1. InAl2As3 [Cm], Imm2 order: GFN1-xTB (tight binding) average volume per atom 23 Å³ per atom